First-principles data

We ran r²SCAN+rVV10 on the band of the Si-O stretch of OH bonded to Si (mixed with the motion of the slab's own bonds; 3 modes per cell) at the reacting site after the step O-H* + HfI4 → O-HfI3* + HI on α-cristobalite SiO2(101) surface with 4.9 single silanol groups per nm² (1.6 nm² cell) (remark: the product may have lower forms) and found that its mean internuclear distance r of the bonds taking part in the stretch is 1.621 Å, its Cartesian interatomic force constant along the bond is 27.4 eV/Å² and its participation of the named motion in the band is 72 %.